First-principles data

MACE-MPA-0 (machine-learned potential) gives SnPbZrTiO6 in R3m (remark: doubtful: the cell and its end members may not have kept one structure) an energy of mixing from Pb2ZrTiO6 and Sn2ZrTiO6 in the R3m structure of -0.675 meV/atom.